DFT results

wurtzite BeO, interstitial Cu (Cu(i)) diffusion, q = 0, unpaired electrons: 1 by DFT-HSE06 -> energy barrier for migration within the (0 0 1) plane 0.76 eV
wurtzite AlN, Al-vacancy-assisted migration of Al-site Sn, q = -2 by DFT-r2SCAN (remark: this method missed its lab check) -> (0 0 1) in-plane migration barrier 2.73 eV
Mg7NiO8 (P4/mmm), O migration by the vacancy mechanism, charge: -2, path: the easiest by r²SCAN+U on a learned potential's paths -> diffusion energy barrier 2.56 eV
rhombohedral FOY, interstitial H (H(i)) diffusion, q = -1 by DFT-r2SCAN -> migration energy (E_m) for three-dimensional transport 1.30 eV